r²SCAN run on atom of cobalt replacing scandium at the coincidence interface joining the (111) face of Al3Sc to the (0001) face of ruthenium, lowest-energy site, 1 solute atom per 0.87 nm², 3:13 coincidence of surface unit cells, 16.1° in-plane rotation, Ru strained by 2.7% and 2.7% (remark: an idealized interface, with no sites tried inside the Ru) finished: shortest Co-Al distance from the solute = 2.37 Å, shortest Co-Ru distance from the solute = 2.69 Å, Bader charge of the Co solute = -2.56 e, Hirshfeld magnetic moment of the Co solute = 0.00 μB, Voronoi volume of the Co solute = 13.6 Å³
LDA run on layered hexagonal (held flat) AlN with Mg on 16.7% of the cation sites and Ti on 16.7% of the cation sites, clamped to the wurtzite phase's (0001) plane at +2% biaxial strain, one quasi-random Al32Mg8Ti8N48 cell (remark: the same calculation in HSE06 missed its lab check) finished: calculated band gap (counting any defect levels) = 0.4 eV